Computed values

HISS run on GaAl5P4As2 (P3m1) finished: calculated widest band gap in the vicinity of the Fermi level = 2.090 eV, calculated gap between the highest occupied and lowest unoccupied levels = 2.090 eV
DFT (r2SCAN) run on Sc3RuCoAl2Ga2 (Pm) finished: average volume per atom = 16.5 Å^3/atom